Task: estimate the r2SCAN+rVV10 result for a free-standing (112) film of 6 cation layers cut from anatase (I41/amd) TiO2 (at +2% biaxial strain, bare) (remark: not checked against measurements; these methods wrongly put other TiO2 phases below rutile).
Answer: energy relative to the bulk rutile (P42/mnm) phase without strain 365.5 meV per cation and energy of the equally strained crystal that it was cut from relative to the bulk rutile (P42/mnm) phase without strain 16.1 meV per cation